r2SCAN gives orthorhombic ZnHf2B2 in Cmmm a C11 of 414 GPa, a C12 of 94.9 GPa, a C13 of 96.3 GPa, a C22 of 228 GPa, a C23 of 124 GPa and a C33 of 313 GPa.
r2SCAN gives benitoite-type barium zirconium silicate a C11 of 171 GPa, a C12 of 68.6 GPa, a C13 of 79.6 GPa, a C33 of 188 GPa and a C44 of 51.6 GPa.
r2SCAN gives tetragonal AgCuSrAs2 in P4/nmm (remark: elastically unstable) a C11 of 87.7 GPa, a C12 of 63.4 GPa, a C13 of 58.0 GPa, a C33 of 113 GPa, a C44 of -4.8 GPa and a C66 of 27.2 GPa.
r2SCAN predicts that monoclinic Ta3Se4 in C2/m has a C11 of 169 GPa, a C12 of 53.0 GPa, a C13 of 63.0 GPa, a C22 of 165 GPa, a C23 of 67.6 GPa and a C33 of 209 GPa.
r2SCAN+rVV10 gives cubic Ba4SiP4 in P-43n a C11 of 89.1 GPa, a C12 of 23.5 GPa and a C44 of 18.1 GPa.
r2SCAN+rVV10 predicts that triclinic C29H33BNO2P in P1 has a C44 of 4.3 GPa, a C55 of 6.1 GPa, a C66 of 5.2 GPa, a C14 of -0.6 GPa, a C15 of 1.0 GPa and a C16 of -0.3 GPa.
r2SCAN+rVV10 predicts that monoclinic C6H4CuN6O4 in C2/m has a C44 of 16.6 GPa, a C55 of 8.4 GPa, a C66 of 4.6 GPa, a C15 of 8.2 GPa, a C25 of 1.5 GPa and a C35 of -4.8 GPa.
r2SCAN gives triclinic Pt2Ni3 in P-1 a C45 of -5.3 GPa, a C46 of -14.3 GPa and a C56 of 3.3 GPa.